First-principles data

Cs₂TcBr₅F (I4mm, #107) / r2SCAN+rVV10 / quadrupole coupling size (Tc) 17.8 MHz / highest NQR line (Tc) 2.96 MHz / field gradient Vzz (F) 11.3 ×10²¹ V/m² / field gradient's asymmetry (F) 0.00
C₆H₁₄N₄O₆ (P2₁/c, #14) / r2SCAN+rVV10 / electron mass (at 11° from the normal to the bc plane) 12 m_e / electron mass (along b) 21 m_e / electron mass (at 11° from c) 36 m_e
Li₆Mn₂O₅F₂ (P1, #1) / r2SCAN+U / mean Bader charge (Li) 0.89 e / mean Bader charge (Mn) 1.80 e / mean Bader charge (O) -1.43 e / mean Bader charge (F) -0.91 e
ordered AuSe₀.₅S₀.₅ (Cm, #8) / r2SCAN+rVV10 / mean Bader basin volume (Au) 23.1 Å³ / mean Bader basin volume (Se) 22.9 Å³ / mean Bader basin volume (S) 20.9 Å³
Nb₆W₅Al (Immm, #71) / DFT-r2SCAN / resistivity times mean free path along worst axis 13.7 ×10⁻¹⁶ Ω m²
C10H9O3N2Cl·H2O (P1) / r2SCAN+rVV10 / electron density of states mass 3.4 m_e / effective density of conduction states at 300 K 1.6e+20 per cm³ / distance to the next conduction band 1.07 eV / hole mass 4.1 m_e / hole density of states mass 7.7 m_e / effective density of valence states at 300 K 5.3e+20 per cm³
Nb₆MnFe (I4/mmm, #139) / DFT-r2SCAN / states at the Fermi level per eV per atom of its element (Nb 4d) 0.77 / states at the Fermi level per eV per atom of its element (Mn 3d) 0.89 / states at the Fermi level per eV per atom of its element (Fe 3d) 0.67
Zr₂CBi (P6₃/mmc, #194) / DFT-r2SCAN / absorption of a small sphere in water (400 to 700 nm) 18 μm²/μm³ / absorption of a small sphere in water (700 to 1350 nm) 5.6 μm²/μm³
YAg₂AsSe₄ (P2/m, #10) / r2SCAN shifted to the HSE06 gap / refractive index at long wavelengths 3.92 / electronic permittivity 15.4 / refractive index at 589 nm 5.54 / birefringence at long wavelengths 0.374 / birefringence at 589 nm 1.186 / onset of direct absorption at 1 per μm 1.04 eV
KCmS₄ (P4/nbm, #125) / DFT-r2SCAN / electron effective mass 0.79 m_e
NaTm(SO₄)₂ (P2₁/m, #11) / DFT-HSE06 (remark: 4f levels left out) / theoretical band gap 7.86 eV
VAgAu₆ (P4/mmm, #123) / DFT-r2SCAN / mean Bader charge (V) 1.24 e / mean Bader charge (Ag) 0.27 e / mean Bader charge (Au) -0.25 e
scheelite-type YVO₄ / DFT-r2SCAN / elastic constant (C16) 26.7 GPa
C₂₆H₂₈CdN₄O₈ (P-1, #2) / r2SCAN+rVV10 / electrons per atom (filled shells, N 2p) 3.7 / band centre from the valence band top (filled shells, N 2p) -5.23 eV / electrons per atom (filled shells, H 1s) 0.6 / band centre from the valence band top (filled shells, H 1s) -6.02 eV / electrons per atom (filled shells, Cd 4d) 10 / band centre from the valence band top (filled shells, Cd 4d) -6.42 eV
Rb₄Mg₃Cl₁₀ (I4/mmm, #139) / r2SCAN+rVV10 / formation energy -2.31 eV/atom
Cs2HoNp3O12 (R-3m) / DFT-HSE06 (remark: 4f moments left out) / sizes of the largest moments within atomic spheres (Np) 0.64 μB
Sc₂MnPtC (P4/mmm, #123) / DFT-r2SCAN / theoretical band gap with spin-orbit coupling 0.00 eV
FrAm₂F₈ (C2/m, #12) / DFT-r2SCAN / magnetic moment 1.00 μB/atom
Ca₂Zn₇In (P-4m2, #115) / DFT-r2SCAN / mean Bader basin volume (Ca) 14.8 Å³ / mean Bader basin volume (Zn) 20.1 Å³ / mean Bader basin volume (In) 24.6 Å³
ordered RhGe₀.₅Si₀.₅ (P2₁/m, #11) / DFT-r2SCAN / electrons per atom (filled shells, Rh 4d) 8.4 / band centre from the Fermi level (filled shells, Rh 4d) -3.03 eV / electrons per atom (filled shells, Ge 4s) 1.4 / band centre from the Fermi level (filled shells, Ge 4s) -9.09 eV / electrons per atom (filled shells, Ge 4p) 2.6 / band centre from the Fermi level (filled shells, Ge 4p) -3.96 eV
LiNdTi₂O₆ (Pmc2₁, #26) / DFT-r2SCAN / volume 11.2 Å³/atom
Ti2Cu3 (P4/nmm) / DFT-r2SCAN / bulk modulus 151 GPa
VFeP (P2₁/m, #11) / DFT-r2SCAN / plasma frequency 1.19 eV / rms Fermi velocity 1.47 ×10⁵ m/s / resistivity times mean free path 54.7 ×10⁻¹⁶ Ω m² / lowest plasma frequency 0.69 eV / highest plasma frequency 1.51 eV / resistivity times mean free path along best axis 37.1 ×10⁻¹⁶ Ω m²
KTiI₃ (P1, #1) / r2SCAN+U+rVV10 / other spins edge below the valence band top 0.06 eV / other spins edge above the conduction band bottom 0.00 eV
Mg3MnBr8 (R-3m) / DFT-HSE06 / sizes of the largest moments within atomic spheres (Mn) 4.56 μB
Sc₄Au₃Al (R-3m, #166) / DFT-r2SCAN / nearest neighbours (Sc–Au) 2.78 Å / nearest neighbours (Sc–Al) 2.96 Å
AuIn2Te (R-3m) / r2SCAN+rVV10 / interband ε2 (0.5 eV) 59 / interband ε2 (0.75 eV) 49 / interband ε2 (1 eV) 48 / interband ε2 (1.25 eV) 37 / interband ε2 (1.5 eV) 28 / interband ε2 (2 eV) 19
ScPt2Si3 (C2/m) / DFT-r2SCAN / electrons per atom (filled shells, Sc 3d) 1.9 / band centre from the Fermi level (filled shells, Sc 3d) -2.18 eV / electrons per atom (filled shells, Pt 5d) 8.9 / band centre from the Fermi level (filled shells, Pt 5d) -4.88 eV / electrons per atom (filled shells, Si 3p) 2.9 / band centre from the Fermi level (filled shells, Si 3p) -4.35 eV
BaRh₄As₁₂ (Im-3, #204) / DFT-r2SCAN / highest NQR line (As) 45.4 MHz
Eu(H2PO4)2·H2O (P-1) / r2SCAN+rVV10 / site moments (Eu) 6.76 μB
Sr₂Au₆Ga (Fm-3m, #225) / DFT-r2SCAN / unscreened plasma energy of free electrons 6.01 eV / lowest plasmon 11.01 eV / plasmonic quality −ε1/ε2 at 633 nm 0.33 / sunlight absorbed by an opaque piece 30 % / daylight through a 10 nm film 23 % / mean interband ε2 from 800 to 2500 nm 28
VIrAl2 (Fm-3m) / DFT-r2SCAN / interband ε2 (3 eV) 12 / interband ε2 (5 eV) 10